First-principles data

Ag$_2$ZnSiSTe$_3$ (space group No. 8) by DFT (PBEsol) -> shear modulus (Hill average) 17.15 GPa, Young's modulus (Hill average) 46.44 GPa, Poisson's ratio (Hill average) 0.354, longitudinal speed of sound in a polycrystal 3.662 km/s, transverse speed of sound in a polycrystal 1.740 km/s
WIn$_2$PO$_8$ (space group No. 65) by PET-MAD-S 1.6 (machine-learned potential) -> shear modulus (Hill average) 104.0 GPa, Young's modulus (Hill average) 269.7 GPa, Poisson's ratio (Hill average) 0.296, longitudinal speed of sound in a polycrystal 7.029 km/s, transverse speed of sound in a polycrystal 3.781 km/s, elastic Debye temperature 567.1 K
Pb$_2$SnS$_2$Te (space group No. 156) by PET-MAD-S 1.6 (machine-learned potential) -> shear modulus (Hill average) 23.87 GPa, Young's modulus (Hill average) 61.64 GPa, elastic constant C11 77.93 GPa, elastic constant C12 30.82 GPa, elastic constant C13 39.04 GPa, elastic constant C33 69.03 GPa
Ta3VN2 (space group P3m1) by PET-OMat-S (machine-learned potential) -> shear modulus (Hill average) 85.61 GPa, Young's modulus (Hill average) 230.2 GPa, elastic constant C11 367.2 GPa, elastic constant C12 162.1 GPa, elastic constant C13 193.6 GPa, elastic constant C33 396.5 GPa
Na$_6$S$_2$Se (space group No. 139) by DFT (PBEsol) -> shear modulus (Hill average) 17.46 GPa, Young's modulus (Hill average) 43.38 GPa, elastic constant C11 50.83 GPa, elastic constant C12 17.12 GPa, elastic constant C13 16.01 GPa
TiCo$_2$Pt (space group No. 123) by EAM (force field) (remark: doubtful: it relaxed to a cell whose proportions differ from the given one's by over 8%) -> shear modulus (Hill average) 61.80 GPa, Young's modulus (Hill average) 167.6 GPa, elastic constant C11 257.1 GPa, elastic constant C12 165.2 GPa, elastic constant C13 174.9 GPa, elastic constant C33 211.0 GPa
ordered InP$_{0.5}$As$_{0.25}$Sb$_{0.25}$ (space group No. 156) by PET-OMat-S (machine-learned potential) -> shear modulus (Hill average) 19.63 GPa, Young's modulus (Hill average) 51.70 GPa, elastic constant C11 74.84 GPa, elastic constant C12 33.53 GPa, elastic constant C13 29.24 GPa, elastic constant C33 90.14 GPa
4H-SiC (space group No. 186), 5 GPa by DFT (PBEsol) -> shear modulus (Hill average) 189.7 GPa, Young's modulus (Hill average) 451.1 GPa, elastic constant C11 523.2 GPa, elastic constant C12 132.6 GPa, elastic constant C13 72.11 GPa; vs experimental value: SiC (4H, P63mc): Young's modulus = 480 GPa (single crystal, 298 K, p-type layer, doubly-clamped beams, resonant beam frequency); SiC (hexagonal (4H, 6H), P63mc) at ambient pressure: C11 = 502 GPa (single crystal, one value given for both 4H and 6H), C12 = 95 GPa (single crystal, one value given for both 4H and 6H), C13 = 56 GPa (single crystal, one value given for both 4H and 6H); SiC (phase not stated) at ambient pressure: shear modulus = 179 GPa (298 K)
ordered CuAl$_{1.5}$Ga$_{0.5}$O$_4$ (space group No. 166) by MACE-MPA-0 (machine-learned potential) -> shear modulus (Hill average) 65.64 GPa, Young's modulus (Hill average) 174.7 GPa, highest zone-centre vibration of the computed cell 659.8 cm⁻¹, energy of mixing from CuAl2O4 and CuGa2O4 in the Fd-3m structure 5.625 meV/atom, Poisson's ratio (Hill average) 0.331, longitudinal speed of sound in a polycrystal 7.337 km/s
Ba$_2$Cu$_2$STe$_2$ (space group No. 12) by PET-OMAD-S (machine-learned potential) -> shear modulus (Hill average) 15.69 GPa, Young's modulus (Hill average) 41.91 GPa, highest zone-centre vibration of the computed cell 268.3 cm⁻¹, Poisson's ratio (Hill average) 0.336, longitudinal speed of sound in a polycrystal 3.218 km/s, transverse speed of sound in a polycrystal 1.601 km/s
LiAlSiSe$_4$ (space group No. 82) by DFT (PBEsol) -> shear modulus (Hill average) 16.96 GPa, Young's modulus (Hill average) 42.75 GPa, elastic constant C11 46.85 GPa, elastic constant C12 11.51 GPa, elastic constant C13 27.91 GPa
Ta$_3$TiV$_2$C$_6$ (space group No. 99) by PET-OMat-S (machine-learned potential) -> shear modulus (Hill average) 182.6 GPa, Young's modulus (Hill average) 453.3 GPa, elastic constant C11 532.7 GPa, elastic constant C12 212.9 GPa, elastic constant C13 134.9 GPa, elastic constant C33 597.3 GPa
fergusonite YNbO$_4$ by PET-OMAD-S (machine-learned potential) -> shear modulus (Hill average) 64.76 GPa, Young's modulus (Hill average) 169.8 GPa, highest zone-centre vibration of the computed cell 787.3 cm⁻¹, Poisson's ratio (Hill average) 0.311, longitudinal speed of sound in a polycrystal 6.481 km/s, transverse speed of sound in a polycrystal 3.392 km/s
Y$_2$S$_2$Se (space group No. 71) by PET-OMAD-S (machine-learned potential) -> shear modulus (Hill average) 25.87 GPa, Young's modulus (Hill average) 66.78 GPa, Poisson's ratio (Hill average) 0.291, longitudinal speed of sound in a polycrystal 4.683 km/s, transverse speed of sound in a polycrystal 2.543 km/s, elastic Debye temperature 282.8 K
ordered Cs$_{0.4}$Li$_{0.6}$At (space group No. 12) by PET-MAD-S 1.6 (machine-learned potential) (remark: doubtful: it relaxed to a cell whose proportions differ from the given one's by over 8%) -> shear modulus (Hill average) 4.22 GPa, Young's modulus (Hill average) 10.92 GPa, Poisson's ratio (Hill average) 0.295, longitudinal speed of sound in a polycrystal 1.701 km/s, transverse speed of sound in a polycrystal 0.918 km/s, elastic Debye temperature 86.18 K
AlN (space group P42/mnm) by r2SCAN meta-GGA -> shear modulus (Hill average) 108.2 GPa, Young's modulus (Hill average) 275.0 GPa, energy relative to the wurtzite structure 32.08 meV/atom, Poisson's ratio (Hill average) 0.271, Vickers hardness (empirical estimate) 16.33 GPa; vs experimental value: AlN (P63mc): shear modulus = 127 GPa (ceramic, hot pressed, 1% porosity), Young's modulus = 320 GPa (ceramic, 170 W/m/K grade substrate), Poisson's ratio = 0.24 (ceramic, substrate material); AlN (hexagonal, P63mc): Knoop hardness = 1230 kgf/mm² (load 1 kgf)